Calculated properties

According to r2SCAN+rVV10, the band of the N-C stretch of CH3 bonded to N (one mode per cell) at the reacting site after the step O-HfCl3* + MeNH2 → O-HfCl2(NHMe)* + HCl (earlier: HfCl4 binds at O-H and loses Cl as HCl) on α-cristobalite SiO2(101) with 4.9 single silanols per nm² (1.6 nm² cell) (remark: not checked against measurements; the product may have lower forms) has an infrared intensity I$_⊥$ (per cell, field perpendicular to the surface plane) of 82 km/mol.